DFT results

C15H17FeI2N2O3 (P-1)
functional: r2SCAN+rVV10
number of electrons in occupied 2p states per C atom: 2.7
mean energy of the filled carbon 2p states measured from the valence band edge: -5.58 eV
number of electrons in occupied 2p states per O atom: 4.8
mean energy of the filled oxygen 2p states measured from the valence band edge: -3.70 eV
number of electrons in occupied 5p states per I atom: 4.9
mean energy of the filled iodine 5p states measured from the valence band edge: -2.34 eV

monoclinic Na3P3O6N3H3·H2O (C2)
functional: r2SCAN
number of electrons in occupied 3p states per P atom: 1.3
mean energy of the filled phosphorus 3p states measured from the valence band edge: -5.52 eV
number of electrons in occupied 2p states per O atom: 5.1
mean energy of the filled oxygen 2p states measured from the valence band edge: -2.58 eV
number of electrons in occupied 2p states per N atom: 4.5
mean energy of the filled nitrogen 2p states measured from the valence band edge: -4.16 eV

orthorhombic La2Ir5Ge4 (Fmmm)
functional: r2SCAN
number of electrons in occupied 4s states per Ge atom: 1.4
band center ε_4s − E_F of occupied Ge states: -9.83 eV
number of electrons in occupied 4p states per Ge atom: 2.7
band center ε_4p − E_F of occupied Ge states: -4.36 eV

SrNi4B (P6/mmm)
functional: r2SCAN
number of electrons in occupied 3d states per Ni atom: 8.9
band center ε_3d − E_F of occupied Ni states: -1.72 eV
number of electrons in occupied 2p states per B atom: 2.8
band center ε_2p − E_F of occupied B states: -4.07 eV

cubic Ba2CaMoO6 (Fm-3m)
functional: r2SCAN
number of electrons in occupied 5p states per Ba atom: 5.9
mean energy of the filled barium 5p states measured from the valence band edge: -10.82 eV
number of electrons in occupied 4d states per Mo atom: 3.3
mean energy of the filled molybdenum 4d states measured from the valence band edge: -3.90 eV
number of electrons in occupied 2p states per O atom: 5.1
mean energy of the filled oxygen 2p states measured from the valence band edge: -1.76 eV

tetragonal BaBi4O6Cl2 (I4/mmm)
functional: r2SCAN+rVV10
number of electrons in occupied 5p states per Ba atom: 5.9
band center ε_5p − E_F of occupied Ba states: -10.35 eV
number of electrons in occupied 6s states per Bi atom: 1.7
band center ε_6s − E_F of occupied Bi states: -9.93 eV
number of electrons in occupied 6p states per Bi atom: 1.5
band center ε_6p − E_F of occupied Bi states: -4.67 eV

orthorhombic WCr5 (Cmmm)
functional: r2SCAN
number of electrons in occupied 5d states per W atom: 5.0
band center ε_5d − E_F of occupied W states: -2.92 eV
number of electrons in occupied 3d states per Cr atom: 5.0
band center ε_3d − E_F of occupied Cr states: -2.44 eV

trigonal NaTlCeCl6 (P-31c)
functional: r2SCAN+rVV10
number of electrons in occupied 3p states per Cl atom: 5.4
mean energy of the filled chlorine 3p states measured from the valence band edge: -1.90 eV